At the r²SCAN+U level, the (101) face of copper beryllium oxide CuBe5O6 in No. 131 shows a γ_surf of 1.59 J/m². According to r2SCAN, the (010) face of vanadium gallium carbide V3GaC in No. 63 has a γ_surf of 2.37 J/m². According to LDA, the (100) face of scandium tungsten nitride Sc6WN8 in No. 225 has a γ_surf of 1.35 J/m². At the r²SCAN+rVV10 level, the (10-10) face of yttrium nickel phosphide Y2Ni12P7 in No. 174 (non-spin-polarized) shows a γ_surf of 1.65 J/m². At the r2SCAN level, Zn23Cr7TiSnN32(011) in No. 8 (non-spin-polarized) shows a γ_surf of 1.09 J/m². At the r2SCAN level, the (100) face of iron aluminum germanide Fe6AlGe in No. 123 shows a γ_surf of 2.22 J/m². According to r2SCAN, the (01-11) face of IrCuGa3 intermetallic in No. 156 has a γ_surf of 1.16 J/m². According to r2SCAN, the (011) surface of Ga2SnO4 in Ama2 (remark: may be polar) has a γ_surf of 1.05 J/m². At the r²SCAN+rVV10 level, the (10-1) surface of CrMnSi2 in P21 shows a γ_surf of 2.30 J/m². According to r²SCAN+rVV10, the (11-23) face of calcium bismuth oxide Ca4BiO6 in No. 146 (remark: perhaps lowered by a distortion) has a γ_surf of 0.78 J/m². At the r2SCAN level, the (10-1) face of indium gallium rhenium nitride In7Ga16ReN24 in No. 6 shows a γ_surf of 1.48 J/m². At the r²SCAN+rVV10 level, Cs3AsS4(111) in No. 62 shows a γ_surf of 0.28 J/m². At the r2SCAN level, the (211) face of yttrium copper aluminum oxide YCu3Al4O12 in No. 204 (remark: may be polar) shows a γ_surf of 1.97 J/m². At the r2SCAN level, the (131) face of bismuth tungsten oxide Bi2WO6 in No. 29 shows a γ_surf of 0.61 J/m². According to r2SCAN, the (001) face of Mn2FeRh4Pb intermetallic in No. 59 has a γ_surf of 1.16 J/m². At the r²SCAN+rVV10 level, orthorhombic PdSe2(001) shows a γ_surf of 0.24 J/m². At the r2SCAN level, the (010) surface of Ba3ZnO4 in Cmm2 shows a γ_surf of 0.48 J/m². At the r2SCAN level, the (111) face of iron nitride FeN in No. 216 (remark: may be polar) shows a γ_surf of 1.68 J/m². According to r2SCAN, Ba4Sr3LaIr4Ta4O24(111) in No. 215 has a γ_surf of 1.10 J/m². At the r2SCAN level, Ga16As15I(01-11) in No. 156 shows a γ_surf of 0.63 J/m². At the r2SCAN level, the (102) surface of FeCo2Si3 in P212121 shows a γ_surf of 2.23 J/m². According to r2SCAN, the (01-11) face of rubidium scandium sulfide Rb3Sc8S12 in No. 164 has a γ_surf of 0.47 J/m². According to r²SCAN+rVV10, the (001) face of sodium molybdenum telluride Na2Mo3Te4 in No. 2 has a γ_surf of 0.42 J/m². According to PBEsol, the (201) face of Ti6InGa intermetallic in No. 200 has a γ_surf of 2.04 J/m².